YMgCo2Ni2 [Imm2], (121) surface / r2SCAN / surface energy σ: 1.74 J m-2
BiLuO3 [No. 161], (01-12) facet / r2SCAN / surface energy σ: 0.78 J m-2
Nb3Te4 [No. 176], (11-20) facet / r2SCAN+rVV10 / surface energy σ: 0.80 J m-2
Bi2Au2Ca3 [No. 65], (041) facet / r2SCAN / surface energy σ: 0.66 J m-2
Ti3O3N2 [No. 63], (010) facet / r2SCAN / surface energy σ: 0.98 J m-2
AgCuHgSiS4 [I-4], (001) surface / r2SCAN+rVV10 (remark: may be polar) / surface energy σ: 1.23 J m-2
nickel metavanadate [No. 136], (100) facet / r2SCAN+U / surface energy σ: 0.40 J m-2
K3SiTe3 [No. 12], (010) facet / r2SCAN+rVV10 (remark: may be polar) / surface energy σ: 0.48 J m-2